DFT-r2SCAN gives the recoil ejection of SiHO2 from the surface of Si0.5Ge0.5(100)-(2×1), with one H on each dimer atom, then modified (added O: 6.5 per nm²) (kick along the outward normal to the group SiHO2 as a whole with ligands that it shared with its neighbours, which has 1 Si-O, 1 O-Ge and 1 O-Si bonds to the surface and whose Si lies 1.21 Å below the highest atom, 1.22 nm² cell at 0 K) (remark: Bader's method divides the host's own bonds unreliably) a Bader charge on the kicked Si atom before the kick of 3.07 e, an average Bader charge on the bonded Ge neighbours prior to recoil of 0.76 e and an average Bader charge on the bonded Si neighbours prior to recoil of 2.58 e.